Simulation summary

Crystal	Space group	System	Theory	Remark	Effective activation energy at 300 °C of diffusion by the Si antisite-vacancy pair, formation plus migration (along c) [eV]	Effective activation energy at 300 °C of diffusion by the W interstitial, formation plus migration (along c) [eV]
WSi2	I4/mmm	W excess of 0.2 at.%	r2SCAN + dilute-defect thermodynamics	this method missed its lab check on diffusion in compounds; a lower path may exist; may not be converged with the cell's size	19.37	10.14